[LDA] KIBr2 (space group R-3m): calculated direct gap E_g,dir = 1.838 eV
[SevenNet-l3i5 (machine-learned potential)] TaWRu₄Pt₂ (space group I4/mmm, no. 139): B_0 = 281 GPa
[PBEsol] YPd2In (space group Fm-3m): volume = 19 Å³/atom
[PBEsol] CdZn3Te4 (space group P-4m2), +1.6% biaxial strain in the (001) plane, other dimensions held (remark: without LO-TO splitting): top zone-centre optical mode = 184 cm^-1